Calculated properties

PBE0-D3(BJ)//ωB97X-D3(BJ) run on reaction Ge2H6(g) + e⁻ → GeH2(GeH3)(g) + H⁻(g) (remark: not checked against measurements) finished: thermodynamic threshold energy at 0 K = 2.77 eV
PBEsol ΔSCF on r²SCAN+rVV10 geometries run on a-Si3N4 with 4.3 NH2/nm² and 4.3 NH/nm², Cl atom (bonded to Si; Cl-Si 2.04 Å; one of 4 alike) of intact adsorbed Si2Cl6, coverage = 0.86/nm2 (remark: not checked against measurements; one small patch, and a learned potential made the glass; the surface is metastable, as it has a lower form) finished: Cl 2p3/2 binding energy minus that of Cl bonded to Si in gaseous Si2Cl6 = -2.66 eV